Simulation summary

At the HSEsol level, RTP (RbTiO(PO4)) shows an isotropic modulus of rigidity of 58.4 GPa, a Young's modulus of a randomly oriented polycrystal of 145 GPa, an orientation-averaged Poisson's ratio of 0.243, an elastic stiffness constant C11 of 176 GPa, an elastic stiffness constant C12 of 46.4 GPa and an elastic stiffness constant C13 of 51.5 GPa.
At the HSE06+D3 level, BaMgF4 (space group Cmc21) shows an isotropic modulus of rigidity of 34.1 GPa, a Young's modulus of a randomly oriented polycrystal of 86.7 GPa, an orientation-averaged Poisson's ratio of 0.269, an elastic stiffness constant C11 of 145 GPa, an elastic stiffness constant C12 of 36.3 GPa and an elastic stiffness constant C13 of 68.6 GPa. As measured, it has a shear modulus of 33.18 GPa (orthorhombic, 293 K, Hill average of measured single-crystal constants, ultrasonic pulse) and a Poisson's ratio of 0.269 (orthorhombic, 293 K, Hill average of measured single-crystal constants, ultrasonic pulse).